| crystal | system | functional | remark | initial-state O 1s binding-energy shift (relative to its element's mean in the defect-free film) [eV] | initial-state O 1s binding-energy shift (relative to the same atom without the defect) [eV] |
|---|---|---|---|---|---|
| amorphous form of InGaZnO4 | O atom (bonded to 2 In and 2 Zn; to 2 In and 1 Zn without the defect; 2.93 Å from the defect) at an O vacancy (charge +2; the missing O was bonded to 2 Ga and 1 Zn; nearest metals Ga at 2.1 Å, Zn at 2.2 Å, Ga at 2.6 Å, Zn at 3.0 Å and In at 3.2 Å) | r2SCAN meta-GGA | not checked against measurements; a learned potential made the glass; without the cell's charged background, about 0.2 eV higher per unit of positive charge; with the core hole its sign may differ | 0.06 | 0.51 |